CCdN2 (R-3m), gold incorporated on the cadmium sublattice, 1 of 8 replaced
functional: DFT (PBEsol)
remark: doubtful: the moment doesn't fit the electron count, so bands are partly filled on this k-mesh
total spin moment per cell: 0.875 μ_B
largest atomic spin magnetic moment: 0.329 μ_B

As2Cd (I4122), lead incorporated on the arsenic sublattice, 1 of 16 replaced
functional: r2SCAN meta-GGA
total spin moment per cell: 0.926 μ_B
largest atomic spin magnetic moment: 0.154 μ_B

ordered Cs0.5Rb1.5CuAs (Pm), tin incorporated on the arsenic sublattice (9-fold site), 12.5% Sn-doped
functional: DFT (PBEsol)
total spin moment per cell: 1 μ_B
largest atomic spin magnetic moment: 0.121 μ_B

Ge2MnSe4 (R-3m), rhenium incorporated on the manganese sublattice, 1 of 4 replaced
functional: HSE06 hybrid DFT
total spin moment per cell: 13.83 μ_B
largest atomic spin magnetic moment: 4.338 μ_B

full-Heusler Fe2SiZr, bismuth incorporated on the silicon sublattice, 1 of 8 replaced
functional: DFT (PBEsol)
remark: doubtful
total spin moment per cell: 0.252 μ_B
largest atomic spin magnetic moment: 0.027 μ_B

zinc blende SeZn (F-43m), iridium incorporated on the zinc sublattice, 1 of 16 replaced
functional: DFT (PBEsol)
total spin moment per cell: 3 μ_B
largest atomic spin magnetic moment: 1.358 μ_B

Li2TeI6, neutral Li-on-Te antisite in a sheet, 63-atom cell
functional: r2SCAN meta-GGA
total spin moment per cell: 3 μ_B
largest atomic spin magnetic moment: 0.206 μ_B

ordered In0.25Ga0.75N (R3m), neutral gallium vacancy (site 1 of 3), calculated in a cell of 32 atoms
functional: DFT (PBEsol)
remark: doubtful: the moment doesn't fit the electron count, so bands are partly filled on this k-mesh
total spin moment per cell: 2.747 μ_B
largest atomic spin magnetic moment: 0.439 μ_B

β-FeLiO4P, copper incorporated on the iron sublattice, 1 of 4 replaced
functional: rMS-RPBEl
total spin moment per cell: 13 μ_B
largest atomic spin magnetic moment: 3.776 μ_B

Cl4Mn (P2/c), neutral chlorine self-interstitial, calculated in a cell of 30 atoms
functional: rVV10
total spin moment per cell: 19 μ_B
largest atomic spin magnetic moment: 3.431 μ_B

Al2MgSe4 (P-42m), phosphorus incorporated on the selenium sublattice, 1 of 16 replaced
functional: DFT (PBEsol)
total spin moment per cell: 1 μ_B
largest atomic spin magnetic moment: 0.391 μ_B

Ba2RuN2 (I4/mmm), neutral N vacancy, 25-atom cell
functional: DFT (PBEsol)
total spin moment per cell: 3 μ_B
largest atomic spin magnetic moment: 0.784 μ_B